Calculations on the (011) surface plane of La5RhSb2 (space group Pnma, no. 62) with r2SCAN meta-GGA (remark: on (011), O next to La, H to La and Rh) yield a r²SCAN barrier height ΔE‡ for dissociating adsorbed H2O of 0.04 eV and a final-state energy for H2O dissociation onto adjacent sites (r2SCAN) of -2.28 eV.